First-principles data

At the ωB97M-V//ωB97X-D3(BJ) level, the gas-phase dissociation V(vinyl)4⁺ (rearranged) → V(vinyl)3⁺ (rearranged) + C2H3 (remark: not checked against measurements) shows a ΔE_diss(0 K) of 4.03 eV. According to ωB97M-V//ωB97X-D3(BJ), the gas-phase dissociation Pt(C2Me2)(CO)2⁺ → Pt(C2Me2)(CO)⁺ + CO (C2Me2: 2-butyne) (remark: not checked against measurements; far from the other functionals) has a ΔE_diss(0 K) of 1.04 eV. According to ωB97M-V//ωB97X-D3(BJ), the gas-phase dissociation AsH2(NiPr2)⁺ → AsH2⁺ + NiPr2 (remark: not checked against measurements; the ion is at best metastable) has a ΔE_diss(0 K) of 4.13 eV. According to ωB97M-V//ωB97X-D3(BJ), the gas-phase dissociation CoFCl(tmeda)⁺ → CoCl(tmeda) + F⁺ (tmeda: tetramethylethylenediamine) (remark: not checked against measurements) has a ΔE_diss(0 K) of 14.88 eV. According to ωB97M-V//ωB97X-D3(BJ), the gas-phase dissociation Hf(NMe2)3(NSi2H6)⁻ → Hf(NMe2)2(NSi2H6)⁻ + NMe2 (remark: not checked against measurements; the ion is at best metastable) has a ΔE_diss(0 K) of 3.28 eV. At the ωB97M-V//ωB97X-D3(BJ) level, the gas-phase dissociation Ti(SiMe3)(OMe)3⁻ → Ti(SiMe3)(OMe)2⁻ + OCH3 (remark: not checked against measurements) shows a ΔE_diss(0 K) of 4.31 eV. According to ωB97M-V//ωB97X-D3(BJ), the gas-phase dissociation BMe2(acac)⁻ → BMe(acac) + CH3⁻ (acac: acetylacetonato) (remark: not checked against measurements) has a ΔE_diss(0 K) of 2.80 eV. According to ωB97M-V//ωB97X-D3(BJ), the gas-phase dissociation Ni(allyl)(hfac)⁻ → Ni(allyl) + hfac⁻ (hfac: hexafluoroacetylacetonato) (remark: not checked against measurements) has a ΔE_diss(0 K) of 2.20 eV. At the ωB97M-V//ωB97X-D3(BJ) level, the gas-phase dissociation NbO(OH)(OiPr)2⁺ → NbO(OiPr)2⁺ + OH (remark: not checked against measurements) shows a ΔE_diss(0 K) of 2.67 eV. At the ωB97M-V//ωB97X-D3(BJ) level, the gas-phase dissociation NbF5(NMe3)⁻ → NbF5⁻ + NMe3 (remark: not checked against measurements) shows a ΔE_diss(0 K) of 0.84 eV. At the ωB97M-V//ωB97X-D3(BJ) level, the gas-phase dissociation Hf(NMe2)3(OMe)⁺ → Hf(NMe2)2(OMe) + NMe2⁺ (rearranged) (remark: not checked against measurements) shows a ΔE_diss(0 K) of 2.83 eV. At the ωB97M-V//ωB97X-D3(BJ) level, the gas-phase dissociation V(O)Et3⁻ → VEt3 + O⁻ (remark: not checked against measurements) shows a ΔE_diss(0 K) of 6.33 eV. According to ωB97M-V//ωB97X-D3(BJ), the gas-phase dissociation GeMe3(dmp)⁺ (rearranged) → GeMe2(dmp) + CH3⁺ (dmp: 3-dimethylaminopropyl) (remark: not checked against measurements) has a ΔE_diss(0 K) of 5.90 eV. According to ωB97M-V//ωB97X-D3(BJ), the gas-phase dissociation Ti(OtBu)4⁻ → Ti(OtBu)3 + OtBu⁻ (remark: not checked against measurements) has a ΔE_diss(0 K) of 2.99 eV. At the ωB97M-V//ωB97X-D3(BJ) level, the gas-phase dissociation Cu(allyl)⁻ → Cu⁻ + allyl (remark: not checked against measurements) shows a ΔE_diss(0 K) of 1.29 eV. According to ωB97M-V//ωB97X-D3(BJ), the gas-phase dissociation Ru(NH2)(hfac)(CO)2⁻ → Ru(NH2)(CO)2 + hfac⁻ (hfac: hexafluoroacetylacetonato) (remark: not checked against measurements) has a ΔE_diss(0 K) of 1.62 eV. According to ωB97M-V//ωB97X-D3(BJ), the gas-phase dissociation CoCp(PF3)⁻ → CoCp + PF3⁻ (remark: not checked against measurements) has a ΔE_diss(0 K) of 3.15 eV. According to ωB97M-V//ωB97X-D3(BJ), the gas-phase dissociation Co(EtCp)F⁺ → CoF⁺ + EtCp (remark: not checked against measurements; a ground state's spin is unsure; spin-contaminated) has a ΔE_diss(0 K) of 4.07 eV. At the ωB97M-V//ωB97X-D3(BJ) level, the gas-phase dissociation CoEt(CO)4⁻ (rearranged) → CoEt(CO)3⁻ (rearranged) + CO (remark: not checked against measurements; the double hybrid and the other functionals disagree) shows a ΔE_diss(0 K) of 0.65 eV. According to ωB97M-V//ωB97X-D3(BJ), the gas-phase dissociation ScCl2(NEt2)⁺ → ScCl2 + NEt2⁺ (rearranged) (remark: not checked against measurements; unsure, as CCSD(T) disagrees) has a ΔE_diss(0 K) of 1.08 eV. At the ωB97M-V//ωB97X-D3(BJ) level, the gas-phase dissociation Ti(NMe2)3(SMe)⁻ → Ti(NMe2)3⁻ + SMe (remark: not checked against measurements; a ground state's spin is unsure) shows a ΔE_diss(0 K) of 4.11 eV. At the ωB97M-V//ωB97X-D3(BJ) level, the gas-phase dissociation Mg(OH)(dmap)⁺ (rearranged) → Mg(OH) + dmap⁺ (rearranged) (dmap: 1-dimethylamino-2-propoxo) (remark: not checked against measurements) shows a ΔE_diss(0 K) of 1.17 eV. According to ωB97M-V//ωB97X-D3(BJ), the gas-phase dissociation Co(CO)2(NO)(PMe3)⁻ → Co(CO)(NO)(PMe3)⁻ + CO (remark: not checked against measurements; spin-contaminated) has a ΔE_diss(0 K) of 1.05 eV. According to ωB97M-V//ωB97X-D3(BJ), the gas-phase dissociation Sc(NEtMe)2(OH)⁺ (rearranged) → Sc(NEtMe)2 + OH⁺ (remark: not checked against measurements) has a ΔE_diss(0 K) of 11.74 eV. According to ωB97M-V//ωB97X-D3(BJ), the gas-phase dissociation NbO(OH)(OiPr)2⁻ → NbO(OiPr)2⁻ + OH (remark: not checked against measurements) has a ΔE_diss(0 K) of 4.23 eV. According to ωB97M-V//ωB97X-D3(BJ), the gas-phase dissociation GaCl2(hfac)⁻ → GaCl(hfac)⁻ + Cl (hfac: hexafluoroacetylacetonato) (remark: not checked against measurements) has a ΔE_diss(0 K) of 3.90 eV. According to ωB97M-V//ωB97X-D3(BJ), the gas-phase dissociation GeCl3(hfac)⁻ → GeCl3⁻ + hfac (hfac: hexafluoroacetylacetonato) (remark: not checked against measurements) has a ΔE_diss(0 K) of 1.89 eV. At the ωB97M-V//ωB97X-D3(BJ) level, the gas-phase dissociation ZrCl3(dmae)⁺ (rearranged) → ZrCl2(dmae)⁺ + Cl (dmae: 2-dimethylaminoethoxo) (remark: not checked against measurements) shows a ΔE_diss(0 K) of 2.23 eV. According to ωB97M-V//ωB97X-D3(BJ), the gas-phase dissociation ScCl2(OSiMe3)⁻ → ScCl2 + OSiMe3⁻ (remark: not checked against measurements; unsure, as CCSD(T) disagrees) has a ΔE_diss(0 K) of 4.28 eV. At the ωB97M-V//ωB97X-D3(BJ) level, the gas-phase dissociation HfMe(NMe2)2⁺ → HfMe(NMe2) + NMe2⁺ (rearranged) (remark: not checked against measurements; the spin-orbit correction may lower a closed shell slightly too much) shows a ΔE_diss(0 K) of 3.99 eV. According to ωB97M-V//ωB97X-D3(BJ), the gas-phase dissociation TePhCl⁻ → TeCl + Ph⁻ (remark: not checked against measurements) has a ΔE_diss(0 K) of 3.23 eV. According to ωB97M-V//ωB97X-D3(BJ), the gas-phase dissociation Pd(OH)(dmap)⁻ → Pd(dmap) + OH⁻ (dmap: 1-dimethylamino-2-propoxo) (remark: not checked against measurements) has a ΔE_diss(0 K) of 2.70 eV.